Ga6AlP3Bi4 (R3m)
functional: PET-OMAD-S (machine-learned potential)
lowest zone-center optical phonon frequency (negative if imaginary): 19.67 cm⁻¹

PdInSb (P3m1)
functional: PBEsol
lowest zone-center optical phonon frequency (negative if imaginary): 82.84 cm⁻¹

FrNa2AsSe4 (I-42m)
functional: PET-MAD-S 1.6 (machine-learned potential)
lowest zone-center optical phonon frequency (negative if imaginary): 28.69 cm⁻¹

MoPt5 (P-62m)
functional: PBEsol
lowest zone-center optical phonon frequency (negative if imaginary): 77.76 cm⁻¹
e-ph resistivity at room temperature (I ∥ ab): 35.93 μΩ-cm
phonon contribution to the c-axis resistivity at room temperature: 78.50 μΩ-cm
EPC constant λ: 0.549
electronic mean free path at room temperature: 2.376 nm